Simulation summary

BiSc4N3 (P6_3/mmc, hexagonal) by HSE06 -> calculated E_g (with SOC) 0.00 eV
cubic trimagnesium dinitride by r2SCAN -> average Bader volume per Mg atom 5.4 Å3, average Bader volume per N atom 22.6 Å3
LaIn3Cl6 (P2_1/c, monoclinic) by r2SCAN+rVV10 -> formation energy relative to the convex hull 81 meV per atom, cohesive energy 3.68 eV/atom, density ρ 3.68 g/cm³
Zr4CoNiAs2 (Pm, monoclinic) by r2SCAN -> volume per atom 17.7 Å^3/atom
CaIr2Zn9 (I4_1/amd, tetragonal) by r2SCAN -> heat of formation -0.29 eV/atom
SrCu9Ge4 (I4/mcm, tetragonal) by r2SCAN -> optical absorption per unit volume of a small spherical particle in water between 400 and 700 nm 16 μm²/μm³, optical absorption per unit volume of a small spherical particle in water between 700 and 1350 nm 3.5 μm²/μm³
YMgGa3 (I-4m2) by r2SCAN -> Y 4d electron count per atom (filled states) 2.1, occupied Y 4d band center relative to the Fermi level -2.32 eV, Ga 4s electron count per atom (filled states) 1.1, occupied Ga 4s band center relative to the Fermi level -7.20 eV, Ga 4p electron count per atom (filled states) 2.5, occupied Ga 4p band center relative to the Fermi level -3.41 eV
Sr3MgIrO6 (R-3c, rhombohedral) by r2SCAN -> valence band edge splitting ΔE_v between spin channels 0.22 eV, absolute difference between majority- and minority-spin CBM energies 3.04 eV
Ba2Pt3Zn6 (P-62m, hexagonal) by r2SCAN -> zz component of the Ba electric-field-gradient tensor in its principal axis system -1.87 ×10²¹ V/m², EFG asymmetry parameter η at the Ba site 0.00, absolute value of the nuclear quadrupole coupling constant of barium 10.7 MHz, highest nuclear quadrupole resonance frequency of barium 5.34 MHz
TiPd (P4/mmm, tetragonal) by r2SCAN -> incompressibility 166 GPa
Ag4InGa (C2/m, monoclinic) by r2SCAN -> interband ε_2 at 0.5 eV 49, interband ε_2 at 0.75 eV 40, interband ε_2 at 1 eV 37, interband ε_2 at 1.25 eV 18, interband ε_2 at 1.5 eV 13, interband ε_2 at 2 eV 13
TiGeTe4 (Cmc21) by r2SCAN+rVV10 -> zz component of the Ti electric-field-gradient tensor in its principal axis system -2.87 ×10²¹ V/m², EFG asymmetry parameter η at the Ti site 0.26, absolute value of the nuclear quadrupole coupling constant of titanium 17.2 MHz, highest nuclear quadrupole resonance frequency of titanium 3.65 MHz, zz component of the Ge electric-field-gradient tensor in its principal axis system -11.0 ×10²¹ V/m², EFG asymmetry parameter η at the Ge site 0.36